First-principles data

Si (silicon), Al–vacancy pair (VSi–AlSi), charge -1, spin 1, about D3d symmetry, nucleus: Al with 6 Si at 2.74 to 2.76 Å, part of the defect, 2.74 Å from the atom with the most spin / r2SCAN on HSE06 geometries (remark: the ground state is unsure) / ²⁷Al quadrupolar coupling constant: 1.92 MHz / net spin within the atom's Voronoi cell: 0.007 electrons
fluorine incorporated in place of oxygen in a low-density amorphous InGaZnO4 network (mass density 5.24 g/cm³), at an O site with original bond lengths of 1.86 and 1.89 Å (Zn–O) and 2.05 Å (In–O) / DFT (r2SCAN) (remark: a learned potential made the glass; not checked against measurements; one site in one model) / energy of reaction of ½F2 with the oxygen vacancy of charge 0 to give a filled site of charge +1 (Fermi level at the bottom of the conduction band, negative if energetically favourable): -4.41 eV / energy of reaction of ½F2 with the oxygen vacancy of charge +2 to give a filled site of charge +1 (Fermi level at the bottom of the conduction band, negative if energetically favourable): -4.41 eV
V_O with added H near the a-Al2O3/a-InGaZnO4 interface, at a depth of 1.2 Å in amorphous Al2O3 from interface 1 / hybrid DFT (HSE06) (remark: one site in one model; includes a wider rearrangement of the stack; the passivant doesn't stay bonded at the defect; not checked against measurements) / detachment energy of hydrogen as a free atom, with the charge state staying at +1: 3.62 eV
threefold-coordinated Si atom bonded to two Si and one O, close to the Al2O3/Si(001) interface, 0.6 Å into the Si from interface 1, the upper (001) face of Si against Al2O3, total charge 0, reaction: Si• + H2 → Si-H + H / HISS (remark: one path at one site in one model; the released atom ends up bonded, not free; may include a change elsewhere in the stack; the same calculation in HSE06 missed its lab check) / relative energy of the initial state (zero: separated neutral dangling bond and H2 gas molecule): 0.15 eV / TS energy referenced to the separated reactants, neutral dangling bond and gas-phase H2: 1.04 eV / reaction energy from isolated reactants to isolated products: 1.00 eV